First-principles data

[DD-PBE0 on HSE06 geometries] cubic diamond (carbon), substitutional magnesium paired with substitutional nitrogen (MgC–NC), charge +1, spin 1, about C3v symmetry, nucleus: C with 4 C at 1.48 to 1.55 Å, 1.48 Å from the atom with the most spin, mean of 3 alike: isotropic ¹³C hyperfine coupling a = -7.11 MHz, axial ¹³C hyperfine coupling b (A∥ = a + 2b) = 1.04 MHz, net spin on the atom (in its Voronoi cell) = 0.004 electrons
[harmonic transition-state theory on r²SCAN+rVV10//rev-vdW-DF2] the reaction TiBr4* → TiBr3* + Br* on Si-terminated C54-TiSi2(111) precovered with 5.9 I per nm², 1.36 nm² cell (remark: the same calculation in rev-vdW-DF2 missed its lab check on clean surfaces' barriers; the layer has a lower arrangement that the search missed; the layer rearranges into a higher form than its reference, and a lower one may exist; only an estimate, as no saddle converged; may be too fast, as any rise to the separated fragments isn't counted): log10 of the forward rate constant in s⁻¹ (200 °C) = 9.0, log10 of the forward rate constant in s⁻¹ (300 °C) = 9.6, log10 of the forward rate constant in s⁻¹ (400 °C) = 9.9
[HSE06] monoclinic hafnium dioxide (space group #14), magnesium atom occupying a hafnium lattice site paired with an yttrium atom occupying a hafnium lattice site (MgHf–YHf), charge 0, spin 1/2, about C1 symmetry, nucleus: Y with 7 O at 2.16 to 2.39 Å, part of the defect, 3.23 Å from the atom with the most spin (remark: the isotropic part lacks core polarization): isotropic ⁸⁹Y hyperfine coupling a = -0.71 MHz, axial ⁸⁹Y hyperfine coupling b (A∥ = a + 2b) = -0.81 MHz
[HSE06 ΔSCF on r²SCAN+rVV10 geometries] bare InP(110), surface In atom (bonded to 3 P, and to O of the adsorbate; 2.6 Å below the adsorbate-free surface's top heavy atom) beside reacted RuO4 (split into O3Ru (on In and P) and O (on In and P)), coverage 0.68 per nm² (remark: its lab check passed, but had no case like this; other products may be lower): core-level In 3d5/2 binding-energy shift (relative to the substrate's own line) = 0.25 eV
[LAK on r²SCAN geometries] amorphous In-Ga-O with In:Ga = 2:1, O atom (bonded to 4 In; 3.55 Å from the defect) at an O vacancy (charge +2; the missing O was bonded to 2 In and 1 Ga; nearest metals Ga at 1.9 Å, In at 2.5 Å, In at 2.8 Å, In at 3.2 Å and In at 3.6 Å) (remark: such values missed their lab check; a learned potential made the glass; includes a lasting rearrangement of the glass): quadrupole coupling C_Q of ¹⁷O = -1.81 MHz
[HSE06 (partly with r²SCAN force constants) + T-matrix and Boltzmann transport] rutile germanium oxide (space group #136), magnesium interstitial (Mg_i), +2 charge state, 1 × 10²⁰ defects per cm³, excluding scattering by free carriers, isotropic average (remark: the same calculation in r2SCAN missed its lab check on dopants that give free carriers; the defect's scattering is probably a little low): lattice thermal conductivity at 300 K (free paths limited by boundaries to 20 nm) = 11.6 W/(m K), lattice thermal conductivity at 300 K (free paths limited by boundaries to 100 nm) = 18.1 W/(m K), lattice thermal conductivity at 300 K (free paths limited by boundaries to 1000 nm) = 26.1 W/(m K)
[ωB97M-V/SMD//B3LYP-D4] the second transition state in the aqueous cleavage of the Zr-O bond of Zr(OH)3-OZr(OH)3 (a cluster model of ZrO2) by H2O2 (keeping its O-O bond), 3 further explicit waters, etchant at 1 mol/L, a path on which the metal first binds the new group; at this point: H transfer: Zr-O Wiberg bond order (bond to the leaving group) = 0.50
[ωB97X-D3(BJ)] gaseous Fe(CO)3(py)⁺, quartet, cation of: tricarbonyl(pyridine)iron (remark: a ground state's spin is unsure): Hirshfeld charge on the Fe atom = 0.16 e, Hirshfeld charge on each carbonyl ligand = 0.16 e, Hirshfeld charge on the pyridine ligand = 0.37 e, Hirshfeld spin population on the Fe atom = 2.77, Hirshfeld spin population on each carbonyl ligand = 0.05, Hirshfeld spin population on the pyridine ligand = 0.08
[r²SCAN+rVV10//rev-vdW-DF2] the reaction NHN* → N2* + H* on Rh(100) (remark: not checked against measurements): reaction energy (each species adsorbed separately) = -0.41 eV
[r2SCAN] amorphous indium gallium zinc oxide with an atomic ratio of In:Ga:Zn = 2:3:1, O atom (bonded to 2 In and 1 Ga; 2.58 Å from the defect) at an O vacancy holding two H (charge 0; as two H on metals; the missing O was bonded to 1 In, 2 Ga and 1 Zn; nearest metals Ga at 2.0 Å, Ga at 2.2 Å, In at 2.3 Å, Zn at 2.8 Å and Ga at 3.4 Å) (remark: such values missed their lab check; a learned potential made the glass): quadrupole coupling C_Q of ¹⁷O = 4.87 MHz, field-gradient asymmetry η = 0.49
[TASK on r²SCAN geometries] heavily magnesium-doped 4H-SiC (P6_3mc) with 1.56% carbon-site substitution (7.6×10²⁰ cm⁻³), neutral charge state, periodic dopant images, hexagonal site coordinated by 4 Si, cell held at the pristine r2SCAN lattice, point symmetry m (Cs), SOC neglected (remark: not checked against measurements; another form is close in energy, and other methods may prefer it): shift on doping of the lowest level into which the conduction band edge splits (minority spin) = -1.564 eV, spectral weight of the lowest level into which the conduction band edge splits (minority spin) = 9 %, shift on doping of the second-lowest level into which the conduction band edge splits (minority spin) = 0.037 eV, spectral weight of the second-lowest level into which the conduction band edge splits (minority spin) = 58 %, shift on doping of the third-lowest level into which the conduction band edge splits (minority spin) = 0.229 eV, spectral weight of the third-lowest level into which the conduction band edge splits (minority spin) = 7 %
[r²SCAN+rVV10] amorphous SiOCN containing 11 atomic percent hydrogen (modeled as Si40O40N18C10H14), reaction Si-N + H2S → Si-SH + H-N of one molecule with one Si-N bond, attack on Si bonded to 1 O and 3 N, at one 1.72 Å bond chosen for a low-energy TS, the leaving N linked to 1 H and 2 Si with angles of 116° and 116° to that bond (remark: the glass is a bond-switching model; the attacked bond doesn't fully break): calculated gap of the cell at Γ (at the transition state) = 3.50 eV, calculated gap of the cell at Γ (in the product) = 4.00 eV
[r²SCAN-D4/SMD//B3LYP-D4] the aqueous cleavage of the Si-O bond of Si(OH)3-OSn(OH)3 (a cluster model of a silicate of Sn) by HF, 3 further explicit waters, etchant at 1 mol/L, associative path (remark: this method missed its lab check; includes the metal's uptake of water; the metal may hold too few waters; forms with a further bridge, which can be much lower, were left out): Gibbs energy of the product complex relative to the separated reactants (25 °C) = -53.5 kJ/mol
[PBEsol on HSE06 geometries] α-aluminium oxide, silver atom occupying an aluminum lattice site (AgAl), charge +1, spin 1/2, about C1 symmetry, nucleus: O with 3 Al at 1.91 to 2.06 Å and 1 Ag at 2.00 Å, 2.0 Å from the atom with the most spin: isotropic ¹⁷O hyperfine coupling a = -11.1 MHz, axial ¹⁷O hyperfine coupling b (A∥ = a + 2b) = -6.02 MHz, quadrupole coupling eQVzz/h of ¹⁷O = -6.36 MHz, net spin on the atom (in its Voronoi cell) = 0.032 electrons
[PBEsol ΔSCF on r²SCAN+rVV10 geometries] bare bixbyite Y2O3(111), Si atom (in C3H9Si; bonded to 3 C, and to O of the surface) of reacted SiMe3Cl (split into C3H9Si (on O and Y) and Cl (on Y)), coverage 0.52 per nm² (remark: its lab check passed, but had no case like this; other products may be lower): core-level Si 2p3/2 binding energy (from the vacuum level of the adsorbate-free surface, calibrated to one measured line) = 105.66 eV
[LAK on r²SCAN geometries] amorphous Ga-Zn-O with Ga:Zn = 2:1, Zn atom (bonded to 4 O; to 5 O without the defect; 2.36 Å from the defect) at interstitial H (charge -1; as a hydroxyl; nearest metals Ga at 2.2 Å, Ga at 2.2 Å, Zn at 2.4 Å, Ga at 2.9 Å and Ga at 3.1 Å) (remark: such values missed their lab check; a learned potential made the glass; metals trap two of the electrons): quadrupole coupling C_Q of ⁶⁷Zn = 23.6 MHz